{"compound": "a-InGaZnO₄ model prepared by cooling at 270 K/ps", "system": "O atom (bonded to 2 In, 1 Ga and 1 Zn; to 1 In and 3 Zn without the defect; 2.76 Å from the defect) at an O vacancy holding one H (charge -1; as H on metal; the missing O was bonded to 1 In and 3 Zn; nearest metals In at 1.6 Å, In at 1.8 Å, Zn at 2.0 Å, Zn at 3.6 Å and In at 3.9 Å)", "method": "HSE06 on r2SCAN geometries", "remark": "such values missed their lab check; a learned potential made the glass; metals trap two of the electrons, and in HSE06 such forms are almost never as stable as charge +1; includes a lasting rearrangement of the glass", "¹⁷O quadrupole coupling C_Q (eQV_zz/h) [MHz]": 3.30}